DFT results

Compound  Symmetry  Case  Functional  Result
Sc<sub>2</sub>Pt<sub>2</sub>Ga  Immm, no. 71  -  r²SCAN  number of 4p electrons per gallium atom in filled states 2.6; normalized first moment of the occupied Ga 4p projected density of states about E<sub>F</sub> -3.31 eV
CsCuUSe<sub>3</sub>  Cmcm, no. 63  -  r2SCAN+rVV10  magnetic moment at the Cu site -0.05 μB; magnetic moment at the U site 2.01 μB
Ca<sub>2</sub>PbGeCl<sub>8</sub>  P2/m, no. 10  -  HSE06  theoretical band gap E<sub>g</sub> 4.1 eV
BaCaSn  Pnma, no. 62  119Sn nuclear gamma resonance (NGR) spectrum  r²SCAN  Sn isomer shift relative to CaSnO<sub>3</sub> or SnO<sub>2</sub> 1.80 mm/s; Sn quadrupole splitting -0.24 mm/s; V<sub>zz</sub>(Sn) 2.80 ×10²¹ V/m²; η of the EFG at Sn 0.33
RbThSe2F  P21/m  -  r2SCAN+rVV10  E_above_hull 38 meV/atom; E<sub>coh</sub> 5.19 eV atom⁻¹; crystal density 5.36 g cm⁻³; E<sub>form</sub> (SOC) -2.496 eV atom⁻¹
Zr<sub>6</sub>TiGa<sub>2</sub>  P-62m, no. 189  -  r²SCAN  V<sub>zz</sub>(Ti) 1.14 ×10²¹ V/m²; η of the EFG at Ti 0.00; absolute value of the nuclear quadrupole coupling constant of titanium 6.79 MHz; highest-frequency Ti NQR line 1.46 MHz; V<sub>zz</sub>(Ga) 1.75 ×10²¹ V/m²; η of the EFG at Ga 0.00
Ca<sub>4</sub>Pd<sub>2</sub>Pt  R-3m, no. 166  -  r²SCAN  N_3d(E<sub>F</sub>) of Ca in states/(eV·Ca atom) 0.40; N_4d(E<sub>F</sub>) of Pd in states/(eV·Pd atom) 0.094; N_5d(E<sub>F</sub>) of Pt in states/(eV·Pt atom) 0.12
La<sub>2</sub>Ni<sub>4</sub>Cu<sub>5</sub>  Fmmm, no. 69  -  r²SCAN  plasma energy ħω_p 3.14 eV; root-mean-square Fermi velocity 3.76 ×10⁵ m/s; ρ·λ 19.8 ×10⁻¹⁶ Ω m²; lowest plasma frequency ω<sub>p</sub> 2.77 eV; highest plasma frequency ω<sub>p</sub> in any direction 3.75 eV; resistivity scaling figure of merit ρλ for the best axis 14.4 ×10⁻¹⁶ Ω m²
Cs<sub>3</sub>LiPu<sub>2</sub>Br<sub>9</sub>  P-3m1, no. 164  -  r2SCAN+rVV10  absolute local spin moment on Pu including SOC 4.97 μB; spin contribution to the total magnetic moment with SOC 10.71 μB per formula unit
HfOS  P213  -  r²SCAN  cohesive energy including spin-orbit coupling 6.73 eV atom⁻¹
K3Tm2BiSe6  C2/m  -  r2SCAN+rVV10  cell volume per atom 28 Å3/atom
ordered La<sub>3</sub>AsTe<sub>1.5</sub>Se<sub>0.5</sub>  C2/m, no. 12  -  r2SCAN+rVV10  Fermi-level DOS including spin-orbit effects 0.42 per eV per atom
Am<sub>2</sub>TiO<sub>4</sub>  I4/mmm, no. 139  -  HSE06  theoretical minimum direct energy gap 0.23 eV
FrCoVF6  C2/m  -  HSE06  theoretical band gap E<sub>g</sub> 3.4 eV
TiMnPt2Ga2  P-3m1  -  r²SCAN  log-log slope of magnetic moment versus volume 0.77; bulk modulus 153 GPa
La3YMg  C2/m  -  r²SCAN  avg. Bader vol. (La) 36.5 Å³; avg. Bader vol. (Y) 31.8 Å³; avg. Bader vol. (Mg) 30.8 Å³
LiCa<sub>2</sub>ScTe<sub>4</sub>  P2/m, no. 10  -  r2SCAN+rVV10 shifted to the HSE06 gap  static refractive index n(0) 2.74; electronic part of the relative permittivity (ε<sub>el</sub>) 7.49; real part of the complex refractive index at 589 nm 3.17; long-wavelength refractive-index anisotropy 0.126; optical birefringence at 589 nm 0.354; energy at which direct absorption first reaches 1 per micrometre 1.82 eV
MgPdSn  Pnma, no. 62  -  r²SCAN  Fermi-level DOS including spin-orbit effects 0.28 per eV per atom
CaReO<sub>3</sub>  Imm2, no. 44  -  HSE06  theoretical band gap E<sub>g</sub> 2.3 eV
Ga<sub>2</sub>SiTe  I-42d, no. 122  -  GW (G₀W₀@r2SCAN)  theoretical band gap E<sub>g</sub> 1.6 eV
Li<sub>2</sub>SrPbSb<sub>2</sub>  P-3m1, no. 164  -  r2SCAN+rVV10  V<sub>zz</sub>(Li) 0.053 ×10²¹ V/m²; η of the EFG at Li 0.00; absolute value of the nuclear quadrupole coupling constant of lithium 0.052 MHz; highest-frequency Li NQR line 0.026 MHz; V<sub>zz</sub>(Sr) 0.21 ×10²¹ V/m²; η of the EFG at Sr 0.00
MgRu2Al10  Cmcm  -  r²SCAN  absolute value of the nuclear quadrupole coupling constant of ruthenium 23.2 MHz; highest-frequency Ru NQR line 6.51 MHz
C8H5CuN2O2  P21/c  -  r2SCAN+rVV10  Pugh's ductility index (B/G) 2.37; longitudinal acoustic velocity 3.82 km/s; transverse acoustic velocity 1.98 km/s; Debye sound velocity v<sub>D</sub> 2.22 km/s; θ<sub>Debye</sub> 314 K; minimum phonon thermal conductivity 0.98 W/m·K
I-phase Cu<sub>2</sub>MoS<sub>4</sub>  -  -  r2SCAN+rVV10  theoretical minimum direct energy gap 1.57 eV